* ordered PbZr0.25Ti0.75O3 [I4mm], T = 300 K: DFT-r2SCAN lattice thermal conductivity 2.1 W/(m K), isotopically pure lattice thermal conductivity 2.1 W/(m K), lattice thermal conductivity in 100 nm grains 1.9 W/(m K), lattice thermal diffusivity 0.83 mm²/s, isochoric heat capacity 2.52 MJ/(m³ K), heat capacity weighted anharmonic linewidth percent of frequency 5.6
* zircon-type yttrium vanadate: DFT-r2SCAN Frohlich mass (hole) 5.4 m_e, Frohlich mass (electron) 1.2 m_e
* SnCdCu2Te3S [Cm]: HSE06+SOC undoped Seebeck coefficient with scattering by density of states (300 K) -740 μV/K, undoped Seebeck coefficient with scattering by density of states (600 K) -464 μV/K, undoped Seebeck coefficient with scattering by density of states (900 K) -335 μV/K
* Ag2TeO4 (silver(I) tellurate) [C2/m], T = 600 K: DFT-r2SCAN lattice thermal conductivity within one 100 nm grain (a) 1.5 W/(m K), lattice thermal conductivity within one 100 nm grain (b) 3.5 W/(m K), lattice thermal conductivity within one 100 nm grain (c) 1.0 W/(m K)